## Cs2LaNp3O12 in C2/m
r2SCAN+U results
mean Bader effective charge Q_B of Cs: 0.93 e
mean Bader effective charge Q_B of La: 2.25 e
mean Bader effective charge Q_B of Np: 2.90 e
mean Bader effective charge Q_B of O: -1.07 e

## FrAuSn2 in Cmcm
r2SCAN results
mean Bader effective charge Q_B of Fr: 0.70 e
mean Bader effective charge Q_B of Au: -0.97 e
mean Bader effective charge Q_B of Sn: 0.13 e

## Cu2SiSr in R-3m
r2SCAN results
mean Bader effective charge Q_B of Sr: 1.34 e
mean Bader effective charge Q_B of Cu: -0.42 e
mean Bader effective charge Q_B of Si: -0.51 e

## In3PtSc4 in P4/mmm
r2SCAN results
mean Bader effective charge Q_B of Sc: 1.40 e
mean Bader effective charge Q_B of Pt: -1.93 e
mean Bader effective charge Q_B of In: -1.23 e

## Co2PtSe4 in Fd-3m
r2SCAN results
mean Bader effective charge Q_B of Co: 0.53 e
mean Bader effective charge Q_B of Pt: -0.06 e
mean Bader effective charge Q_B of Se: -0.25 e

## Au2CuMg in P4/mmm
r2SCAN results
mean Bader effective charge Q_B of Mg: 1.63 e
mean Bader effective charge Q_B of Cu: 0.16 e
mean Bader effective charge Q_B of Au: -0.89 e

## AgY6Zn3 in P2_1/m
r2SCAN results
mean Bader effective charge Q_B of Y: 1.33 e
mean Bader effective charge Q_B of Ag: -2.36 e
mean Bader effective charge Q_B of Zn: -1.87 e

## Ca2Rh2Sr3 in C2/m
r2SCAN results
mean Bader effective charge Q_B of Sr: 1.05 e
mean Bader effective charge Q_B of Ca: 1.04 e
mean Bader effective charge Q_B of Rh: -2.61 e

## Sr2Pd3AgAl4 in P-4m2
r2SCAN results
mean Bader effective charge Q_B of Sr: 1.39 e
mean Bader effective charge Q_B of Pd: -2.21 e
mean Bader effective charge Q_B of Ag: -1.30 e
mean Bader effective charge Q_B of Al: 1.29 e

## N2SiTi4Zn in P-6m2
r2SCAN results
mean Bader effective charge Q_B of Ti: 1.47 e
mean Bader effective charge Q_B of Zn: -0.95 e
mean Bader effective charge Q_B of Si: -1.13 e
mean Bader effective charge Q_B of N: -1.89 e

## LiMg2RuH7 in P63/mmc
r2SCAN results
mean Bader effective charge Q_B of Li: 0.90 e
mean Bader effective charge Q_B of Mg: 1.69 e
mean Bader effective charge Q_B of Ru: -0.37 e
mean Bader effective charge Q_B of H: -0.56 e

## CrSe8Sn4 in R-3m
r2SCAN+rVV10 results
mean Bader effective charge Q_B of Cr: 1.19 e
mean Bader effective charge Q_B of Sn: 1.22 e
mean Bader effective charge Q_B of Se: -0.76 e

## AmBaFeNaO6 in F-43m
r2SCAN+U results
mean Bader effective charge Q_B of Na: 0.91 e
mean Bader effective charge Q_B of Ba: 1.60 e
mean Bader effective charge Q_B of Fe: 1.96 e
mean Bader effective charge Q_B of Am: 2.46 e
mean Bader effective charge Q_B of O: -1.15 e

## pyrite-type RuS2
r2SCAN results
mean Bader effective charge Q_B of Ru: 0.67 e
mean Bader effective charge Q_B of S: -0.33 e

## In4Rh4Y3 in Immm
r2SCAN results
mean Bader effective charge Q_B of Y: 1.71 e
mean Bader effective charge Q_B of Rh: -1.39 e
mean Bader effective charge Q_B of In: 0.11 e

## CuScSnTe3 in P2_1/m
r2SCAN+rVV10 results
mean Bader effective charge Q_B of Cu: 0.17 e
mean Bader effective charge Q_B of Sc: 1.66 e
mean Bader effective charge Q_B of Sn: 0.83 e
mean Bader effective charge Q_B of Te: -0.89 e